Calculated properties

PbGe15 (space group P3m1)
functional: PET-OMat-S (machine-learned potential)
bulk modulus: 50 GPa

PdSe (palladium(II) selenide) (space group Fm-3m, #225)
functional: MACE-MPA-0 (machine-learned potential)
bulk modulus: 105 GPa

ordered PtCoGe<sub>0.5</sub>Si<sub>1.5</sub> (space group Pm, #6)
functional: PET-OMat-S (machine-learned potential)
bulk modulus: 171 GPa

Sn<sub>3</sub>ZnO<sub>4</sub> (space group I4mm, #107)
functional: SevenNet-l3i5+D3(BJ) (machine-learned potential)
remark: doubtful: the cell is unstable against strain in DFT
bulk modulus: 34 GPa

CsCl-type AgLi (space group Pm-3m)
functional: DFT (PBEsol)
bulk modulus: 53 GPa

Ni<sub>6</sub>CoMn (space group C2/m, #12)
functional: MEAM (force field)
bulk modulus: 188 GPa

CsCl-type ruthenium aluminide
functional: r2SCAN+rVV10
bulk modulus: 229 GPa
expt.: bulk modulus 208 GPa

β-HGaO<sub>2</sub> (space group Pmn2<sub>1</sub>, #31)
functional: PET-OMAD-S (machine-learned potential)
bulk modulus: 155 GPa

TiN (titanium nitride)
functional: CHGNet 0.3.0 (machine-learned potential)
bulk modulus: 252 GPa
expt.: bulk modulus 325 GPa (cubic)

Al<sub>2</sub>S<sub>3</sub> (aluminum sulfide) (space group P-3m1, #164)
functional: PBE+D3(BJ)
bulk modulus: 47 GPa

V<sub>3</sub>TaO<sub>8</sub> (space group Amm2, #38)
functional: MACE-MPA-0 (machine-learned potential)
bulk modulus: 78 GPa

MoOs2Al (space group Fm-3m)
functional: DFT (PBEsol)
bulk modulus: 298 GPa

Ga<sub>5</sub>YN<sub>6</sub> (space group P2/m, #10)
functional: PET-OMAD-S (machine-learned potential)
bulk modulus: 192 GPa

ordered YSc<sub>0.5</sub>Al<sub>0.5</sub>N<sub>2</sub> (space group P2/m, #10)
functional: DFT (PBEsol)
bulk modulus: 189 GPa

CsCdCl<sub>3</sub> (cesium cadmium chloride) (space group R3m, #160), in the CsGeCl<sub>3</sub> lattice
functional: PET-OMat-S (machine-learned potential)
bulk modulus: 15 GPa

Ga<sub>5</sub>InAs<sub>3</sub>Sb<sub>3</sub> (space group Cm, #8)
functional: SevenNet-0 (machine-learned potential)
bulk modulus: 44 GPa

ordered Sc<sub>2</sub>Se<sub>1.5</sub>Te<sub>1.5</sub> (space group P2/m, #10)
functional: PET-OMAD-S+D3(BJ) (machine-learned potential)
bulk modulus: 43 GPa

Zr<sub>2</sub>HfN<sub>3</sub> (space group Cm, #8)
functional: PET-OMAD-S (machine-learned potential)
bulk modulus: 231 GPa

ordered Sc<sub>1.5</sub>Ga<sub>0.5</sub>YN<sub>3</sub> (space group R3, #146)
functional: PET-OMAD-S (machine-learned potential)
bulk modulus: 147 GPa

WSeTe (space group P6<sub>3</sub>mc, #186)
functional: rVV10
bulk modulus: 47 GPa

ordered Cd<sub>0.5</sub>Zn<sub>0.5</sub>Ge<sub>2</sub>O<sub>5</sub> (space group Amm2, #38)
functional: MACE-MPA-0 (machine-learned potential)
bulk modulus: 136 GPa

ZnSiN2 (space group R3m)
functional: PBE+D3(BJ)
bulk modulus: 180 GPa

YSc2InN4 (space group P2/m)
functional: MACE-MPA-0 (machine-learned potential)
bulk modulus: 174 GPa

Au<sub>7</sub>Cr (space group Fm-3m, #225)
functional: PET-OMat-S (machine-learned potential)
bulk modulus: 85 GPa

Sn<sub>2</sub>ZrBa<sub>3</sub>O<sub>9</sub> (space group Cmmm, #65)
functional: rigid-ion Morse (force field)
bulk modulus: 162 GPa

ordered Zr<sub>0.5</sub>Ti<sub>0.5</sub>Si (space group Pmmm, #47)
functional: PET-OMat-S (machine-learned potential)
bulk modulus: 115 GPa

zincblende tin carbide
functional: DFT (PBEsol)
bulk modulus: 135 GPa

Ga2AlP2As (space group P3m1)
functional: GFN1-xTB (tight binding)
bulk modulus: 64 GPa

Ga4Al2P3As3 (space group Pm)
functional: DFT (PBEsol)
bulk modulus: 78 GPa

Hf<sub>2</sub>NbSr<sub>3</sub>O<sub>9</sub> (space group P4/mmm, #123)
functional: SevenNet-l3i5 (machine-learned potential)
bulk modulus: 166 GPa

ordered Zr<sub>0.5</sub>Hf<sub>0.5</sub>O<sub>2</sub> (space group P-4m2, #115)
functional: DFT (PBEsol)
bulk modulus: 199 GPa

Li2MoO4 (space group Fd-3m)
functional: DFT (PBEsol)
bulk modulus: 72 GPa